Calculated properties

detailed balance with unit sticking on r2SCAN+rVV10//rev-vdW-DF2 predicts that TaBr5 adsorbed on Si-terminated TaSi2(10-12) (remark: the same calculation in rev-vdW-DF2 missed its lab check on binding energies; some starts fell apart, so it may be short-lived) has a log10 of the thermal desorption rate constant k_des in s⁻¹ at 200 °C of -4.6, a log10 of the thermal desorption rate constant k_des in s⁻¹ at 300 °C of -0.7 and a log10 of the thermal desorption rate constant k_des in s⁻¹ at 400 °C of 2.0. detailed balance with unit sticking on r2SCAN+rVV10//rev-vdW-DF2 predicts that the Al[N(CH₃)₂]3 adsorbate on the Al-terminated Al₃Ti(110) slab (remark: the same calculation in rev-vdW-DF2 missed its lab check on binding energies) has a log10 of the thermal desorption rate constant k_des in s⁻¹ at 200 °C of -9.8, a log10 of the thermal desorption rate constant k_des in s⁻¹ at 300 °C of -4.7 and a log10 of the thermal desorption rate constant k_des in s⁻¹ at 400 °C of -1.1. detailed balance with unit sticking on optB88-vdW//rev-vdW-DF2 gives Cu(hfac)2 adsorbed on Cu(111) (hfac: hexafluoroacetylacetonate) (remark: the same calculation in rev-vdW-DF2 missed its lab check on binding energies) a log10 of the thermal desorption rate constant k_des in s⁻¹ at 200 °C of -3.8, a log10 of the thermal desorption rate constant k_des in s⁻¹ at 300 °C of -0.1 and a log10 of the thermal desorption rate constant k_des in s⁻¹ at 400 °C of 2.4. detailed balance with unit sticking on r2SCAN+rVV10//rev-vdW-DF2 predicts that CH₃CHCH₂/RuAl(100) (Al-terminated) (remark: the same calculation in rev-vdW-DF2 missed its lab check on binding energies) has a log10 of the thermal desorption rate constant k_des in s⁻¹ at 200 °C of 9.8, a log10 of the thermal desorption rate constant k_des in s⁻¹ at 300 °C of 11.1 and a log10 of the thermal desorption rate constant k_des in s⁻¹ at 400 °C of 11.9. detailed balance with unit sticking on rev-vdW-DF2 gives SiCl₃CH₃ on Si-terminated MnP-type RhSi(011), axes b < a < c (remark: this method missed its lab check on binding energies) a log10 of the thermal desorption rate constant k_des in s⁻¹ at 200 °C of 11.6, a log10 of the thermal desorption rate constant k_des in s⁻¹ at 300 °C of 12.3 and a log10 of the thermal desorption rate constant k_des in s⁻¹ at 400 °C of 12.8. detailed balance with unit sticking on RPBE//rev-vdW-DF2 predicts that AlCpCl2 adsorbed on Al/Co-terminated CoAl(110) (remark: the same calculation in rev-vdW-DF2 missed its lab check on binding energies) has a log10 of the thermal desorption rate constant k_des in s⁻¹ at 200 °C of 5.4, a log10 of the thermal desorption rate constant k_des in s⁻¹ at 300 °C of 7.8 and a log10 of the thermal desorption rate constant k_des in s⁻¹ at 400 °C of 9.4. detailed balance with unit sticking on rev-vdW-DF2 gives cyclo[C(CHCH2)CHCHCHCHCH] adsorbed on Mo(110) (remark: this method missed its lab check on binding energies) a log10 of the thermal desorption rate constant k_des in s⁻¹ at 200 °C of -23.9, a log10 of the thermal desorption rate constant k_des in s⁻¹ at 300 °C of -16.3 and a log10 of the thermal desorption rate constant k_des in s⁻¹ at 400 °C of -10.9. detailed balance with unit sticking on rev-vdW-DF2 predicts that atomic Br adsorbed on Al-terminated γ-TiAl(110) (remark: this method missed its lab check on binding energies) has a log10 of the thermal desorption rate constant k_des in s⁻¹ at 200 °C of -19.0, a log10 of the thermal desorption rate constant k_des in s⁻¹ at 300 °C of -13.2 and a log10 of the thermal desorption rate constant k_des in s⁻¹ at 400 °C of -9.2. detailed balance with unit sticking on RPBE//rev-vdW-DF2 predicts that SiCl₂/Mo₅Si₃(110) (Si-terminated) (remark: the same calculation in rev-vdW-DF2 missed its lab check on binding energies) has a log10 of the thermal desorption rate constant k_des in s⁻¹ at 200 °C of -1.6, a log10 of the thermal desorption rate constant k_des in s⁻¹ at 300 °C of 1.6 and a log10 of the thermal desorption rate constant k_des in s⁻¹ at 400 °C of 3.8. detailed balance with unit sticking on r2SCAN+rVV10//rev-vdW-DF2 predicts that CH₃ on the silicon-terminated IrSi(011) surface, Miller index referred to axes b < a < c (remark: the same calculation in rev-vdW-DF2 missed its lab check on binding energies) has a log10 of the thermal desorption rate constant k_des in s⁻¹ at 200 °C of -11.4, a log10 of the thermal desorption rate constant k_des in s⁻¹ at 300 °C of -6.7 and a log10 of the thermal desorption rate constant k_des in s⁻¹ at 400 °C of -3.3. detailed balance with unit sticking on optB88-vdW//rev-vdW-DF2 gives Pt(acac)2 adsorbed on Si-terminated PtSi(011) (axes b < a < c) (acac: acetylacetonate) (remark: the same calculation in rev-vdW-DF2 missed its lab check on binding energies) a log10 of the thermal desorption rate constant k_des in s⁻¹ at 200 °C of -6.3, a log10 of the thermal desorption rate constant k_des in s⁻¹ at 300 °C of -2.1 and a log10 of the thermal desorption rate constant k_des in s⁻¹ at 400 °C of 0.8. detailed balance with unit sticking on r2SCAN+rVV10//rev-vdW-DF2 gives Co(tmeda)Cl2 adsorbed on Co(0001) (tmeda: tetramethylethylenediamine) (remark: the same calculation in rev-vdW-DF2 missed its lab check on binding energies; a bond is so stretched that an adsorbate may be little more than its pieces; some starts fell apart, so it may be short-lived) a log10 of the thermal desorption rate constant k_des in s⁻¹ at 200 °C of -15.3, a log10 of the thermal desorption rate constant k_des in s⁻¹ at 300 °C of -9.3 and a log10 of the thermal desorption rate constant k_des in s⁻¹ at 400 °C of -5.1. detailed balance with unit sticking on r2SCAN+rVV10//rev-vdW-DF2 predicts that CH₃C(CH₃)NH on Rh(111) (remark: the same calculation in rev-vdW-DF2 missed its lab check on binding energies; the slab's lower magnetic state isn't used) has a log10 of the thermal desorption rate constant k_des in s⁻¹ at 200 °C of -1.3, a log10 of the thermal desorption rate constant k_des in s⁻¹ at 300 °C of 2.1 and a log10 of the thermal desorption rate constant k_des in s⁻¹ at 400 °C of 4.5. detailed balance with unit sticking on rev-vdW-DF2 predicts that C2H6 adsorbed on Si-terminated ZrSi2(021) (axes c < a < b) (remark: this method missed its lab check on binding energies) has a log10 of the thermal desorption rate constant k_des in s⁻¹ at 200 °C of 12.0, a log10 of the thermal desorption rate constant k_des in s⁻¹ at 300 °C of 12.2 and a log10 of the thermal desorption rate constant k_des in s⁻¹ at 400 °C of 12.3. detailed balance with unit sticking on rev-vdW-DF2 predicts that C₂H₆* on Co/Si-terminated CoSi(100) (remark: this method missed its lab check on binding energies) has a log10 of the thermal desorption rate constant k_des in s⁻¹ at 200 °C of 11.1, a log10 of the thermal desorption rate constant k_des in s⁻¹ at 300 °C of 11.7 and a log10 of the thermal desorption rate constant k_des in s⁻¹ at 400 °C of 12.0. detailed balance with unit sticking on r2SCAN+rVV10//rev-vdW-DF2 gives CH₃CH₂CH₃ adsorbed on Si-terminated t-MoSi₂(112) (remark: the same calculation in rev-vdW-DF2 missed its lab check on binding energies) a log10 of the thermal desorption rate constant k_des in s⁻¹ at 200 °C of 12.0, a log10 of the thermal desorption rate constant k_des in s⁻¹ at 300 °C of 12.5 and a log10 of the thermal desorption rate constant k_des in s⁻¹ at 400 °C of 12.7.